First-principles data

According to DFT (r2SCAN), a Ga atom (bonded to 4 O; to 5 O without the defect; 3.95 Å from the defect) at an O vacancy (charge +2; the missing O was bonded to 1 In, 1 Ga and 1 Zn; nearest metals In at 2.2 Å, Ga at 2.4 Å, Zn at 2.7 Å, Zn at 2.8 Å and In at 3.2 Å) in non-crystalline InGaZnO4 (remark: such values missed their lab check; a learned potential made the glass) has a C_Q (e²qQ/h) of ⁷¹Ga of -13.6 MHz and an EFG asymmetry parameter η of 0.41.